Compound; Symmetry; Theory; Result
KHg(CN)2I; Cmcm; r²SCAN+rVV10; "Hg quadrupolar coupling magnitude 804 MHz; highest ν_NQR(Hg) 402 MHz; V_zz at the C nucleus -5.19 ×10²¹ V/m²"
Rb2OsBr6; I4/mmm; r²SCAN+rVV10; "Os quadrupolar coupling magnitude 726 MHz; highest ν_NQR(Os) 363 MHz"
HfAuSi; Pnma; r²SCAN; "Au quadrupolar coupling magnitude 147 MHz; highest ν_NQR(Au) 75.4 MHz"
K2Nd2IrO7; R-3c; r²SCAN; "Ir quadrupolar coupling magnitude 123 MHz; highest ν_NQR(Ir) 61.3 MHz"
Ba2Ca3Ga2; C2/m; r²SCAN; "Ga quadrupolar coupling magnitude 25.9 MHz; highest ν_NQR(Ga) 14.8 MHz"
Ni2Ir; I4/mmm; r²SCAN; "Ir quadrupolar coupling magnitude 69.4 MHz; highest ν_NQR(Ir) 34.7 MHz"
Ba2AuScO4; P4/mmm; r²SCAN; "Au quadrupolar coupling magnitude 705 MHz; highest ν_NQR(Au) 353 MHz"
Rb6OsF12; R-3; r²SCAN; "Os quadrupolar coupling magnitude 30.5 MHz; highest ν_NQR(Os) 15.3 MHz"
VPd6Au; P4/mmm; r²SCAN; "Au quadrupolar coupling magnitude 51.6 MHz; highest ν_NQR(Au) 25.8 MHz"
Ca2Pt4AuSi3; P-4m2; r²SCAN; "Au quadrupolar coupling magnitude 12.4 MHz; highest ν_NQR(Au) 6.22 MHz"
MgAuAl; Pnma; r²SCAN; "Au quadrupolar coupling magnitude 279 MHz; highest ν_NQR(Au) 148 MHz"
Cs4Au3; I-43d; r²SCAN; "Au quadrupolar coupling magnitude 10.2 MHz; highest ν_NQR(Au) 5.09 MHz"
C9H14Cl3HgN; Ama2; r²SCAN+rVV10; "Hg quadrupolar coupling magnitude 233 MHz; highest ν_NQR(Hg) 125 MHz"
K2AuBr7; I4/mmm; r²SCAN+rVV10; "Au quadrupolar coupling magnitude 72.3 MHz; highest ν_NQR(Au) 36.2 MHz"
ScHfPt4Ge2; Amm2; r²SCAN; "Hf quadrupolar coupling magnitude 913 MHz; highest ν_NQR(Hf) 193 MHz"
La2Y3Sc; C2/c; r²SCAN; "Sc quadrupolar coupling magnitude 3.46 MHz; highest ν_NQR(Sc) 0.701 MHz"